Calculated properties

* the reaction RuCp2(g) + 10 NH3(g) → Ru(s) + 10 HCN(g) + 15 H2(g): rev-vdW-DF2 (remark: this method missed its lab check, putting depositions too far uphill) reaction energy (electronic) 20.14 eV, reaction free energy at 200 °C with each gas at 1 bar 7.54 eV, reaction free energy at 300 °C with each gas at 1 bar 5.63 eV, reaction free energy at 400 °C with each gas at 1 bar 3.69 eV
* reaction Rh(hfac)(CO)2(g) + 5/4 N2H4(g) → Rh(s) + CF3CHO(g) + 2 HCN(g) + 3 CO(g) + 1/4 N2(g) + 3 HF(g), hfac: hexafluoroacetylacetonate: rev-vdW-DF2 (remark: this method missed its lab check, putting depositions too far uphill) reaction energy (electronic) 3.43 eV, reaction free energy at 200 °C with each gas at 1 bar -2.42 eV, reaction free energy at 300 °C with each gas at 1 bar -3.51 eV, reaction free energy at 400 °C with each gas at 1 bar -4.60 eV
* the reaction 3 MoO2I2(g) → Mo(s) + 2 MoOI3(g) + 2 O2(g): optB88-vdW//rev-vdW-DF2 (remark: this method missed its lab check, putting depositions too far uphill) reaction energy (electronic) 10.13 eV, reaction free energy at 200 °C with each gas at 1 bar 9.27 eV, reaction free energy at 300 °C with each gas at 1 bar 9.10 eV, reaction free energy at 400 °C with each gas at 1 bar 8.92 eV